{"compound": "Mg3Y3PtSi2", "space_group": "P-62m", "method": "PET-OMat-S (machine-learned potential)", "formation energy [eV/atom]": -0.77}
{"compound": "Pt3Al", "space_group": "Fm-3m", "system": "same cell size and shape as Cu3Al", "method": "rev-vdW-DF2", "density of states within about 0.2 eV of the Fermi level [states/eV per atom]": 0.485, "mean Fermi velocity [10⁵ m/s]": 4.615}
{"compound": "HfTaV", "space_group": "Imma", "method": "r2SCAN+SOC", "volume [Å³/atom]": 18.0}
{"compound": "B3N2P", "space_group": "Imm2", "system": "biaxially strained by +3.6% in the (100) plane", "method": "PBEsol", "volume [Å³/atom]": 8.1}
{"compound": "Cs2RbMg3H9", "space_group": "R-3m", "method": "HSE06", "volume [Å³/atom]": 16.2}
{"compound": "Y2S", "space_group": "P4/nmm", "method": "MACE-MPA-0 (machine-learned potential)", "volume [Å³/atom]": 25.8}
{"compound": "CaWS4", "space_group": "I41/a", "method": "r2SCAN", "computed smallest direct gap [eV]": 1.201}
{"compound": "CdSn2IBr5", "space_group": "Cm", "method": "rVV10", "highest zone-centre vibration of the computed cell [cm⁻¹]": 142.1}